Computed values

formula & symmetry & method & ΔE_f [eV per atom] \\
\hline
Sn₅Sb₂Te₈ & R3̄m & r²SCAN+rVV10 & -0.23 \\
Mn₄CoGe₄ & Pmm2 & r2SCAN meta-GGA & -0.11 \\